DFT results

We ran MS1 on AlAs₂B₇P₆ (P3m1) and found that its DOS near EF (about ±0.4 eV) is 0.132 states/eV per atom.

We ran HISS on Mn substituting for Ni (site 3 of 4) in Ca3Ni8In (R3m) (4.17% Mn) and found that its DOS near EF (about ±0.4 eV) is 0.265 states/eV per atom, its spin polarization near the Fermi level is 9.97 %, its total magnetization of the cell is 18.24 Bohr magnetons and its max. atomic spin moment ms is 4.129 Bohr magnetons.

We ran DFT (PBEsol) on Ta substituting for Mn in Heusler MnCo2Si (Fm-3m) (1 in 8) (remark: doubtful: the average over energy may be far from the value at the Fermi level itself, and can even change the other way) and found that its DOS near EF (about ±0.4 eV) is 0.459 states/eV per atom and its spin polarization near the Fermi level is 12.16 %.

When CoIrTa₄ (P4/mcc) is calculated with DFT (r2SCAN), the DOS near EF (about ±0.4 eV) is 0.823 states/eV per atom.

We ran HSE03 on a neutral Hf vacancy in Hf2V3Co (R-3m) (24-atom cell) and found that its DOS near EF (about ±0.4 eV) is 0.941 states/eV per atom.

When a neutral vacant Y site in La₂O₃Y (P-3m1) (24 atoms per supercell) is calculated with vdW-DF-cx, the DOS near EF (about ±0.4 eV) is 0.371 states/eV per atom.

When Al₄ScY (F-43m) is calculated with DFT (LDA), the DOS near EF (about ±0.4 eV) is 0.564 states/eV per atom.

When Co substituting for Ni in Zr2NiAl8 (P4/mmm) (1 in 4) is calculated with HISS, the DOS near EF (about ±0.4 eV) is 0.284 states/eV per atom.